Simulation summary

| Compound | Case | Method | Remark | Result |
|---|---|---|---|---|
| substrate-free HfO₂ film 8 cation layers thick, cut parallel to the (1̄11) plane of the monoclinic P21/c crystal | O → 2 F substitution, 4 per 44 Å² on each side | r2SCAN+rVV10 | not checked against measurements | percent change in the distance between cation planes 1 and 2 with respect to the bulk (counting inward from each surface and averaging the two) 5.5 %; percent change in the distance between cation planes 2 and 3 with respect to the bulk (counting inward from each surface and averaging the two) 0.0 %; percent change in the distance between cation planes 3 and 4 with respect to the bulk (counting inward from each surface and averaging the two) 0.1 %; percent change in the distance between cation planes 4 and 5 with respect to the bulk (counting inward from each surface and averaging the two) 0.0 % |
| substrate-free ZrO₂ film 6 cation layers thick, cut parallel to the (001) plane of the tetragonal P42/nmc crystal | reference cell for hkl: 3.6 × 3.6 × 5.2 Å, O → NH substitutions per face: 2 per 26 Å² | r2SCAN+rVV10 | not checked against measurements | percent change in the distance between cation planes 1 and 2 with respect to the bulk (counting inward from each surface and averaging the two) -3.7 %; percent change in the distance between cation planes 2 and 3 with respect to the bulk (counting inward from each surface and averaging the two) 0.2 %; percent change in the distance between cation planes 3 and 4 with respect to the bulk (counting inward from each surface and averaging the two) 0.1 % |
| substrate-free Hf₀.₅Zr₀.₅O₂ film 6 cation layers thick, cut parallel to the (100) plane of the monoclinic P21/c crystal | Hf/Zr alternating plane by plane, coverage of 1 added O (as peroxide) per 27 Å² on each face | r2SCAN+rVV10 | not checked against measurements | expansion (+) or contraction (−) of the 1–2 cation layer spacing relative to bulk (numbering starts at the face with the higher vacuum level) -1.6 %; expansion (+) or contraction (−) of the 2–3 cation layer spacing relative to bulk (numbering starts at the face with the higher vacuum level) 0.1 %; expansion (+) or contraction (−) of the 3–4 cation layer spacing relative to bulk (numbering starts at the face with the higher vacuum level) -0.2 %; expansion (+) or contraction (−) of the 4–5 cation layer spacing relative to bulk (numbering starts at the face with the higher vacuum level) 0.2 %; expansion (+) or contraction (−) of the 5–6 cation layer spacing relative to bulk (numbering starts at the face with the higher vacuum level) -1.4 % |
| free-standing (001)-oriented anatase TiO₂ film (I41/amd, 6 cation layers thick) | 2×2 cell, with 1 × (O replaced by 2 Cl) on each face per 57 Å² cell | r2SCAN+rVV10 | not checked against measurements | percent change in the distance between cation planes 1 and 2 with respect to the bulk (counting inward from each surface and averaging the two) -1.1 %; percent change in the distance between cation planes 2 and 3 with respect to the bulk (counting inward from each surface and averaging the two) 0.1 %; percent change in the distance between cation planes 3 and 4 with respect to the bulk (counting inward from each surface and averaging the two) 0.0 % |